clean (0001) surface of ruthenium, reaction [C6H5S]* + HfCp(NMe2)3 → NMe2* + [C6H5S]Hf(C5H5)(NMe2)2* (HfCp(NMe2)3 = (cyclopentadienyl)tris(dimethylamido)hafnium) at a full inhibitor layer of benzenethiol (bound by PhSH → C6H5S* + ½ H2; 1.9 per nm²), A = 1.57 nm², P = 10 Pa
functional: transition-state theory on optB88-vdW//r2SCAN+rVV10
remark: not checked against measurements; an unconfirmed saddle; with estimated vibrations
log10 of the first-order rate constant for reaction of the adsorbed species, in s⁻¹, at 250 °C: -11.5

clean (110) surface of tungsten, reaction C7H18NO2Si* → C3H8N* + C4H10O2Si* at a full inhibitor layer of (3-aminopropyl)triethoxysilane (bound by APTES → SiC7H18NO2* + C2H5O*; 1.3 per nm²), lateral cell area: 1.48 nm²
functional: transition-state theory on r2SCAN+rVV10
remark: this method missed its lab check on layers' densities and losses; faster ways of decomposing weren't searched; the product can fall back, so it assumes a further step that takes 1 s; the products may lie far above their lowest places; with estimated vibrations
log10(net TOF / s⁻¹) at 150 °C, without competing reactions: -0.4
log10(net TOF / s⁻¹) at 250 °C, without competing reactions: -0.4
log10(net TOF / s⁻¹) at 350 °C, without competing reactions: -0.4
log10(net TOF / s⁻¹) at 450 °C, without competing reactions: -0.4

clean TiN(100) surface, reaction [C7H6O]* + Mo(CO)6 → [C7H6O]Mo(CO)5* + CO at a full inhibitor layer of benzaldehyde (bound by benzaldehyde → benzaldehyde*; 2.2 per nm²), lateral cell area: 1.78 nm²
functional: r2SCAN+rVV10
remark: not checked against measurements; other bonds change too
final-state energy with products adsorbed, relative to reactants at infinite separation: 0.25 eV
net reaction energy with reactants and products at infinite separation: 0.53 eV

unpassivated a-Al2O3 slab without adsorbates, reaction Ru(tmm)(CO)3 → Ru(tmm)(CO)2* + CO (Ru(tmm)(CO)3 = tricarbonyl(trimethylenemethane)ruthenium) at a full inhibitor layer of aniline (bound by aniline → C6H6N* + H*; 2.7 per nm²), less one molecule per cell,, lateral cell area: 1.11 nm²
functional: HSE06-D3(BJ)//r2SCAN+rVV10
remark: not checked against measurements; one patch of a glass that a learned potential made
final-state energy with products adsorbed, relative to reactants at infinite separation: 0.84 eV
net reaction energy with reactants and products at infinite separation: 0.57 eV

(110) face of molybdenum with a half monolayer of atomic oxygen adsorbed in threefold hollow positions (2×1 periodicity), reaction Ru(dmbd)(CO)3 → C9H9O3Ru* + H* (by C-H scission, on the surface's metal atoms; Ru(dmbd)(CO)3 = tricarbonyl(2,3-dimethylbutadiene)ruthenium), A = 1.12 nm², P = 10 Pa
functional: transition-state theory on rev-vdW-DF2//r2SCAN+rVV10
remark: this method missed its lab check on sticking probabilities; includes a rearrangement of the surface
log10 of the first-order rate constant for reaction of the adsorbed species, in s⁻¹, at 250 °C: -2.8

amorphous HfO2 with 6.7 OH/nm², reaction O-H* + HfCl4 → O-HfCl3* + HCl at a full inhibitor layer of phenylphosphonic acid (bound by PhPO3H2 + OH* → PC6H5O3* + H* + H2O; 3.3 per nm²), less one molecule per cell,, A = 1.19 nm², P = 10 Pa
functional: transition-state theory on r2SCAN+rVV10
remark: not checked against measurements; from a constrained structure, not a true saddle; one patch of a glass that a learned potential made; the true top may be higher; with estimated vibrations
log10(net TOF / s⁻¹) at 150 °C, without competing reactions: -1.1
log10(net TOF / s⁻¹) at 250 °C, without competing reactions: 1.5
log10(net TOF / s⁻¹) at 350 °C, without competing reactions: 1.7

amorphous SiO2 with 4.1 OH/nm², reaction O-[C3H9Si]* + Ir(MeCp)(chd) → O-Ir(chd)* + [C3H9Si]MeCp (Ir(MeCp)(chd) = (1,3-cyclohexadiene)(methylcyclopentadienyl)iridium) at a full inhibitor layer of (dimethylamino)trimethylsilane (bound by SiMe3(NMe2) + H* → SiC3H9* + C2H7N; 2.8 per nm²), less one molecule per cell,, A = 1.45 nm², P = 10 Pa
functional: transition-state theory on ωB97M-V//r2SCAN+rVV10
remark: not checked against measurements; from a constrained structure, not a true saddle; one patch of a glass that a learned potential made; the slab has a lower form; with estimated vibrations
log10 of the first-order rate constant for reaction of the adsorbed species, in s⁻¹, at 250 °C: -20.7

amorphous Si3N4, surface groups: 4.3 NH2/nm² + 4.3 NH/nm², reaction N-H* + MoCp2H2 → N-MoH(C5H5)2* + H2 (MoCp2H2 = bis(cyclopentadienyl)dihydridomolybdenum) at a full inhibitor layer of acetic acid (bound by AcOH + NH2* → C2H3O2* + NH3; 4.3 per nm²), lateral cell area: 1.16 nm²
functional: rev-vdW-DF2//r2SCAN+rVV10
remark: not checked against measurements; a spectator ligand has slipped on or left its metal; an unconfirmed saddle; its edge-sharing tetrahedra may be unusually reactive; one patch of a glass that a learned potential made; the slab has a lower form
transition-state energy referenced to the reactants at infinite separation: 2.50 eV
activation barrier from the adsorbed state: 3.25 eV
shift of the transition-state energy by the inhibitor, inhibited less uninhibited surface, each at its best site: 0.68 eV

amorphous MoO3 with 4.1 OH/nm² (model of the native oxide on Mo), tetrakis(dimethylamido)hafnium adsorbed on a full inhibitor layer of bis(dimethylamino)dimethylsilane (bound by SiMe2(NMe2)2 + H* → SiC4H12N* + C2H7N; 2.0 per nm²), less one molecule per cell,, A = 1.46 nm², P = 10 Pa
functional: transition-state theory on HSE06-D3(BJ)//r2SCAN+rVV10
remark: not checked against measurements; its electronic state is in doubt; one patch of a glass that a learned potential made; with estimated vibrations
log10 of the equilibrium fractional coverage by the intact molecule at 250 °C, ignoring reactions: 0.0

bare Cu(111), reaction Ru(PhEt)(Et-chd) → Ru(PhEt)* + Et-chd* (Ru(PhEt)(Et-chd) = (1-ethyl-1,4-cyclohexadiene)(ethylbenzene)ruthenium) at a full inhibitor layer of 3-hexyne (bound by hexyne → C6H9* + ½ H2; 2.7 per nm²), 1.48 nm² cell, gas at 10 Pa
functional: transition-state theory on rev-vdW-DF2//r2SCAN+rVV10
remark: not checked against measurements; a surface atom is drawn up, over an unknown barrier; from a constrained structure, not a true saddle; with estimated vibrations
Arrhenius activation energy of the reaction from the adsorbed state at 250 °C: 3.70 eV
log10 of the first-order rate constant for reaction of the adsorbed species, in s⁻¹, at 250 °C: -19.8
log10 of the reaction probability at 250 °C: -34.1

hydroxylated monoclinic ZrO2(-111), with 4.5 bridging OH per nm², carrying the product of O-H* + MoOCl4 → O-MoOCl3* + HCl, H2 adsorbed, lateral cell area: 1.33 nm²
functional: transition-state theory on ωB97M-V//r2SCAN+rVV10
remark: not checked against measurements
decadic logarithm of the molecular desorption rate constant in s⁻¹ at 150 °C: 12.8
decadic logarithm of the molecular desorption rate constant in s⁻¹ at 250 °C: 13.0